First-principles data

r²SCAN run on Ta3AlC (Cmcm), (023) surface finished: specific surface energy = 2.87 J/m^2
r²SCAN run on PtSr₂Zn₃ (Fmmm, orthorhombic), (1 1 0) facet finished: specific surface energy = 0.68 J/m^2
r²SCAN run on IrS₅Y₆ (C2/m, monoclinic), (1 0 -1) facet finished: specific surface energy = 0.81 J/m^2
r²SCAN run on BBeMo₂ (Amm2, orthorhombic), (0 1 5) facet finished: specific surface energy = 3.58 J/m^2